Sc2Ni6Si [C2/m], (100) surface, 8.3 Å film by r2SCAN+rVV10 → calculated band gap Eg 0.00 eV
Ba2Mg2AsPO [Cmcm] by HSE06 hybrid DFT → density 4.600 g/cm3, ⟨dNN⟩ 2.535 Å, a 6.187 Å, b-axis length 16.79 Å, cell length c 6.187 Å, average distance from As to its 8 nearest neighbors 3.048 Å